Calculated properties

formula  theory  remark  result
1L-In2Se3-oct/1L-germanium monosulfide  r²SCAN+rVV10  unreliable, as it has next to no gap  interlayer binding energy 16.1 meV Å⁻²; interface spacing 3.24 Å; interfacial dipole 0.246 eV
LaRh(001)/titanium nitride (100), coincidence cell 2  r²SCAN+rVV10  -  interface separation energy 1.65 J m⁻²; shortest nearest-neighbor distance across the interface 2.08 Å; work function difference (LaRh minus TiN) 0.171 eV